{"compound": "Ag3 Be4 Li1 P4", "space_group": "I4mm, #107", "method": "PET-OMat-S (machine-learned potential)", "highest zone-centre vibration of the computed cell [cm⁻¹]": 564.8}
{"compound": "CdAl2HfO6", "space_group": "P-3m1", "system": "Cu substituting for Cd, 1 in 4", "method": "DFT-PBE", "net spin moment of the cell [μB]": 0.992, "largest spin moment on one atom [μB]": 0.649}
{"compound": "CuAl5O8", "space_group": "Pmna", "method": "rigid-ion Morse (force field)", "bulk modulus [GPa]": 255}
{"compound": "Sb1 Sn1", "space_group": "I-4m2, #119", "method": "DFT-PBE", "density of states within about 0.2 eV of the Fermi level [states/eV per atom]": 0.535}